Computed values

At the SCAN+rVV10 level, Mg2Sc2Pt3 (R-3m) shows a density of states within about 0.2 eV of the Fermi energy of 0.519 states/eV per atom.
According to HLE17, Ba2SnIn (Cm) has a density of states within about 0.2 eV of the Fermi energy of 0.702 states/eV per atom and an average Fermi velocity of 3.237 10⁵ m/s.
According to MS-B86bl, EuPd2Si2 (P4/nmm) has a density of states within about 0.2 eV of the Fermi energy of 1.269 states/eV per atom, a spin polarization near the Fermi level of 65.79 % and a largest on-site spin moment of 6.458 Bohr magnetons.
At the PBEsol level, HfTa2SiC3 (R3m) shows a density of states within about 0.2 eV of the Fermi energy of 0.429 states/eV per atom.